Calculated properties

Compound  Functional  Remark  Result
bond scission of adsorbed CHCHO that gives CHCO* and H* on molybdenum (111)  optB88-vdW//rev-vdW-DF2  the same calculation in rev-vdW-DF2 missed its lab check  E$_{a}$ from the adsorbed reactant 0.70 eV
NiSi(010) surface step CHCHCHCHCH(ad) → CHCHCHCCH(ad) + H(ad) (Ni/Si-terminated, cell edges b < a < c)  rev-vdW-DF2  this method missed its lab check; the surface itself rearranges  E$_{a}$ from the adsorbed reactant 1.22 eV
Ru(CO)$_{2}$(a) → Ru(CO)(a) + CO(a) on the ruthenium (0001) surface  RPBE//rev-vdW-DF2  -  E$_{a}$ from the adsorbed reactant 0.13 eV
reaction Ti(CH3)2Cp2* → Ti(cyclo[CCHCHCHCH])(CH3)2(Cp)* + H* on Al-terminated Al3Ti(110)  optB88-vdW//rev-vdW-DF2  the same calculation in rev-vdW-DF2 missed its lab check; it probably has a faster way to split  E$_{a}$ from the adsorbed reactant 1.24 eV; E$_{TS}$ − E(gas-phase reactant) 0.49 eV